Crystal	Case	Theory	Remark	Ge 3d5/2 binding energy (referenced to the vacuum level of the adsorbate-free surface, calibrated to one measured line) [eV]	ΔBE(Ge 3d5/2) vs. the substrate peak [eV]
bare Ge(100) slab with p(2×2) dimer buckling	surface Ge atom (bonded to 3 Ge, and to Si of the adsorbate; 0.5 Å below the adsorbate-free surface's top heavy atom) beside the adsorbed product of the step SiH(NMe2)3 → SiH(NMe2)2* + NMe2*, at a coverage of 0.78/nm²	HSE06 ΔSCF on r²SCAN+rVV10 geometries	its lab check passed, but had no case like this; a 3p hole stands in for the 3d one; the product may have lower forms	33.96	0.13